Calculated properties

PdCu8 (I4/mmm), (100) surface, 7.6 Å film / PBEsol / WF 4.52 eV
SrY2Te4 (110) (Cmcm, orthorhombic), 8.3 Å slab / HSE06 / E_surf 0.42 J/m²
Cd3In2O6 (R3m), P substituting for O (site 3 of 6), 5.56% P / HSE06 / calculated widest gap in the density of states around EF 0.880 eV / calculated energy gap between occupied and unoccupied states 0.880 eV / net spin magnetisation per cell 1 μ_B / largest local spin magnetic moment μ_spin 0.408 μ_B
ZnV2O4 (I41/amd), Ga substituting for V, 1 in 8 / r²SCAN / DOS near EF (about ±0.4 eV) 0.179 states/eV per atom / spin polarization near the Fermi level 22.12 % / net spin magnetisation per cell 2 μ_B / largest local spin magnetic moment μ_spin 1.564 μ_B
Mn3SnC (Pm-3m, cubic), phosphorus replacing carbon (PC), 1 out of 8 / r²SCAN / energy of substitution 0.07 eV
Pt5Pd4 (001) (Immm, orthorhombic), 17.5 Å slab / MS-PBEl / WF 5.36 eV
MnCo (P-3m1), (10-10) surface, 6.3 Å film / PBEsol (remark: doubtful) / magnetic moment per atom 0.83 μB/atom
Ag2GeO3 (100) (Cmc21, orthorhombic), 4.8 Å slab / MS-PBEl (remark: doubtful: it includes the strain energy of another functional's geometry) / E_surf 0.13 J/m²
Mg2Pd2Ag3Au9 (C2) / PET-OMat-S (machine-learned potential) / aggregate shear-wave velocity VS 1.371 km/s / Debye temperature from elastic constants 178.0 K
Ir5Rh3 (Cmmm, orthorhombic), neutral iridium vacancy defect (VIr) (site 3 of 3), in the iridium-rich limit, using a cell of 32 atoms / HSE06 (remark: doubtful: it includes the strain energy of another functional's geometry) / defect formation energy 1.93 eV
Ti3GaN (101) (P4/mbm, tetragonal), 13.5 Å slab / r²SCAN / average nearest-neighbor distance ⟨dNN⟩ 2.141 angstrom / film thickness (nucleus to nucleus) 12.97 angstrom / minimum distance between any two atoms 1.833 angstrom
Rh2Co3 (P-6m2, hexagonal), ruthenium replacing rhodium (RuRh) (next to 6 Co and 6 Rh), with 25% ruthenium / PBEsol / DOS near EF (about ±0.4 eV) 1.213 states/eV per atom / spin polarization near the Fermi level -11.67 % / net spin magnetisation per cell 9.254 μ_B / largest local spin magnetic moment μ_spin 1.655 μ_B
Zr2N2O (100) (C2/m, monoclinic), 15.6 Å slab / HSE06 / EA 2.16 eV
TiCrAl6 (P4/mmm, tetragonal), neutral aluminum vacancy defect (VAl) (next to 8 Al and 4 Ti), supercell of 32 atoms / r²SCAN / DOS near EF (about ±0.4 eV) 0.439 states/eV per atom / spin polarization near the Fermi level -20.23 % / net spin magnetisation per cell 10.29 μ_B / largest local spin magnetic moment μ_spin 2.824 μ_B
WReSe4 (Pmmn, orthorhombic), 2D form, thickness of 2 layers / r²SCAN / DOS near EF (about ±0.2 eV) 0.420 states/eV per atom
BaIrNiAs2 (100) (I-4m2, tetragonal), 6.0 Å slab / rev-vdW-DF2 / calculated E_gap 0.00 eV
ScTiGe4 (Amm2, orthorhombic) / MACE-MPA-0 (machine-learned potential) / V/N 17.3 Å3/atom
Ru4Ir (R-3m), (10-11) surface, 9.2 Å film / r²SCAN / WF 4.56 eV
Ti2Pd2InSb (Fdd2, orthorhombic), tin replacing indium (SnIn), 1 out of 4 / HSE06 (remark: doubtful: the k-mesh, or the interpolation on it, may be too coarse) / calculated widest gap in the density of states around EF 0.653 eV
Sc4ZrPd5 (P4/mmm, tetragonal) / MACE-MPA-0 (machine-learned potential) / min. optical phonon freq. at Γ (imag. as negative) 42.91 cm-1
InAlS2Se (Cmc21), sheet, 1 layer / HSE12 / EA 4.16 eV
HfZr2TiS8 (Pm), sheet, 2 layers / optB88-vdW / ionization energy 6.61 eV
Cd2Sn2As3P (Fmm2, orthorhombic) / r²SCAN / calculated E_gap 0.00 eV
Y6In2NO (Fm-3m, cubic) / SOGGA / DOS near EF (about ±0.4 eV) 0.487 states/eV per atom
SiGe (010) (Cm, monoclinic), H-terminated 3.9 Å slab / HSE06@PBE / EA 2.59 eV
HfTiGa4Al6 (I-42m, tetragonal) / r²SCAN / V/N 17.2 Å3/atom
Zn7S4Se3 (Cm, monoclinic) / HSE06 / calculated widest gap in the density of states around EF 2.705 eV / calculated energy gap between occupied and unoccupied states 2.705 eV
BaAl2Te4 (100) (P4/nbm, tetragonal), 16.9 Å slab / BLYP+D3 / calculated min. direct gap 2.027 eV
Hf2FeIn (P4/mmm, tetragonal) / HISS (remark: doubtful) / mean Fermi velocity ⟨vF⟩ 4.089 10⁵ m/s
SnGeSTe (Pm, monoclinic), neutral germanium vacancy defect (VGe), supercell of 32 atoms / HLE16 / calculated energy gap between occupied and unoccupied states 0.000 eV
HgRhF6 (R-3), Sb substituting for Hg, 1 in 4 / PBEsol / energy of substitution -3.17 eV
CaSn2S3 (110) (I4/mmm, tetragonal), 8.6 Å slab / optPBE-vdW (remark: doubtful: it includes the strain energy of another functional's geometry) / E_surf 0.44 J/m²